First-principles data

Within DFT-r2SCAN, a Ga atom (bonded to 4 O; 2.40 Å from the defect) at interstitial H (charge +1; as a hydroxyl; nearest metals Ga at 2.4 Å, Ga at 2.5 Å, In at 2.5 Å, Ga at 2.7 Å and Ga at 3.3 Å) in amorphous In-Ga-O with In:Ga = 1:5 (remark: not checked against measurements; a learned potential made the glass; without the cell's charged background, about 0.2 eV higher per unit of positive charge; with the core hole its sign may differ) is found to have a Ga 1s XPS binding energy shift (initial-state approximation) referenced to the mean of all Ga sites in the defect-free film of 0.30 eV and a defect-induced initial-state shift in the Ga 1s binding energy of the same atom of -0.04 eV. Within DFT-r2SCAN, a Ga atom (bonded to 5 O; to 4 O without the defect; 2.49 Å from the defect) at interstitial H (charge +1; as a hydroxyl; nearest metals Zn at 2.5 Å, Ga at 2.5 Å, Ga at 2.5 Å, Ga at 2.6 Å and Zn at 2.8 Å) in amorphous Ga-Zn oxide (Ga:Zn = 1:1) (remark: not checked against measurements; a learned potential made the glass; includes a lasting rearrangement of the glass; without the cell's charged background, about 0.2 eV higher per unit of positive charge; with the core hole its sign may differ) is found to have a Ga 1s XPS binding energy shift (initial-state approximation) referenced to the mean of all Ga sites in the defect-free film of 0.00 eV and a defect-induced initial-state shift in the Ga 1s binding energy of the same atom of 0.10 eV. Within DFT-r2SCAN, a Ga atom (bonded to 4 O; 3.94 Å from the defect) at interstitial H (charge +1; as a hydroxyl; nearest metals Ga at 2.4 Å, Zn at 2.5 Å, Zn at 2.5 Å, Zn at 2.7 Å and Zn at 2.7 Å) in amorphous Ga-Zn oxide (Ga:Zn = 1:2) (remark: not checked against measurements; a learned potential made the glass; includes a lasting rearrangement of the glass; without the cell's charged background, about 0.2 eV higher per unit of positive charge; with the core hole its sign may differ) is found to have a Ga 1s XPS binding energy shift (initial-state approximation) referenced to the mean of all Ga sites in the defect-free film of -0.25 eV and a defect-induced initial-state shift in the Ga 1s binding energy of the same atom of -0.06 eV. A Ga atom (bonded to 5 O; to 4 O without the defect; 3.07 Å from the defect) at interstitial H (charge +1; as a hydroxyl; nearest metals Ga at 2.3 Å, Ga at 2.4 Å, Ga at 2.7 Å, Ga at 2.9 Å and Ga at 3.0 Å) in amorphous Ga-Zn-O with Ga:Zn = 5:1 was studied in DFT-r2SCAN (remark: not checked against measurements; a learned potential made the glass; without the cell's charged background, about 0.2 eV higher per unit of positive charge; with the core hole its sign may differ), where its Ga 1s XPS binding energy shift (initial-state approximation) referenced to the mean of all Ga sites in the defect-free film equals 0.12 eV and its defect-induced initial-state shift in the Ga 1s binding energy of the same atom equals 0.09 eV.